Computed values

Crystal, Space group, Method, Result
V2Mn3Ru3, R3m, r²SCAN, "electrons per atom (filled shells, V 3d) 3.8; band centre from the Fermi level (filled shells, V 3d) -2.50 eV; electrons per atom (filled shells, Mn 3d) 5.6; band centre from the Fermi level (filled shells, Mn 3d) -3.16 eV; electrons per atom (filled shells, Ru 4d) 7.4; band centre from the Fermi level (filled shells, Ru 4d) -3.00 eV"
CeNiAsO, P4/nmm, r²SCAN, "electrons per atom (filled shells, Ce 5d) 1.5; band centre from the Fermi level (filled shells, Ce 5d) -4.50 eV; electrons per atom (filled shells, Ce 4f) 1.1; band centre from the Fermi level (filled shells, Ce 4f) -0.89 eV; electrons per atom (filled shells, Ni 3d) 8.9; band centre from the Fermi level (filled shells, Ni 3d) -2.17 eV"
C10H13N3O, P-1, r2SCAN+rVV10, "electrons per atom (filled shells, C 2p) 2.7; band centre from the valence band top (filled shells, C 2p) -5.52 eV; electrons per atom (filled shells, H 1s) 0.7; band centre from the valence band top (filled shells, H 1s) -5.94 eV; electrons per atom (filled shells, O 2p) 3.9; band centre from the valence band top (filled shells, O 2p) -6.08 eV"
RaLa2Cr2TiO9, Cmmm, r2SCAN+U, "electrons per atom (filled shells, La 5d) 1.1; band centre from the valence band top (filled shells, La 5d) -3.47 eV; electrons per atom (filled shells, La 4f) 0.2; band centre from the valence band top (filled shells, La 4f) -2.44 eV; electrons per atom (filled shells, Cr 3d) 4.1; band centre from the valence band top (filled shells, Cr 3d) -2.34 eV"
CaAcAgTe3, P21/m, r2SCAN+rVV10, "electrons per atom (filled shells, Ag 4d) 9.9; band centre from the valence band top (filled shells, Ag 4d) -4.16 eV; electrons per atom (filled shells, Ac 6d) 1.9; electrons per atom (filled shells, Ac 5f) 0.5; band centre from the valence band top (filled shells, Ac 5f) -2.79 eV; electrons per atom (filled shells, Te 5s) 1.7"
CdGaF5·7H2O, P-1, r2SCAN+rVV10, "electrons per atom (filled shells, O 2p) 5.1; band centre from the valence band top (filled shells, O 2p) -3.22 eV; electrons per atom (filled shells, H 1s) 0.3; band centre from the valence band top (filled shells, H 1s) -6.32 eV; electrons per atom (filled shells, F 2p) 5.6; band centre from the valence band top (filled shells, F 2p) -2.39 eV"
BiInSe3, Cmc21, r2SCAN+rVV10, "electrons per atom (filled shells, Bi 6s) 1.9; band centre from the valence band top (filled shells, Bi 6s) -10.09 eV; electrons per atom (filled shells, Bi 6p) 2.3; electrons per atom (filled shells, In 5s) 1.0; band centre from the valence band top (filled shells, In 5s) -5.67 eV; electrons per atom (filled shells, In 5p) 1.6"
Y3Zn4Sn2, C2/m, r²SCAN, "electrons per atom (filled shells, Y 4d) 2.4; band centre from the Fermi level (filled shells, Y 4d) -2.01 eV; electrons per atom (filled shells, Zn 3d) 9.9; band centre from the Fermi level (filled shells, Zn 3d) -7.39 eV; electrons per atom (filled shells, Sn 5s) 1.4; band centre from the Fermi level (filled shells, Sn 5s) -7.80 eV"
UFe2Al10, Cmcm, r²SCAN, "electrons per atom (filled shells, U 6d) 3.1; band centre from the Fermi level (filled shells, U 6d) -3.06 eV; electrons per atom (filled shells, U 5f) 3.0; band centre from the Fermi level (filled shells, U 5f) -0.52 eV; electrons per atom (filled shells, Fe 3d) 7.1; band centre from the Fermi level (filled shells, Fe 3d) -1.60 eV"
YCu6O8Br, Fm-3m, r²SCAN, "electrons per atom (filled shells, O 2p) 5.0; band centre from the Fermi level (filled shells, O 2p) -4.02 eV"
FeRhF, P2/m, r²SCAN, "electrons per atom (filled shells, Fe 3d) 6.3; band centre from the Fermi level (filled shells, Fe 3d) -3.61 eV; electrons per atom (filled shells, Rh 4d) 8.3; band centre from the Fermi level (filled shells, Rh 4d) -2.44 eV; electrons per atom (filled shells, F 2p) 5.7; band centre from the Fermi level (filled shells, F 2p) -6.28 eV"
URh3B, Pm-3m, r²SCAN, "electrons per atom (filled shells, U 6d) 2.5; band centre from the Fermi level (filled shells, U 6d) -3.42 eV; electrons per atom (filled shells, U 5f) 2.9; band centre from the Fermi level (filled shells, U 5f) -0.99 eV; electrons per atom (filled shells, Rh 4d) 8.2; band centre from the Fermi level (filled shells, Rh 4d) -3.03 eV"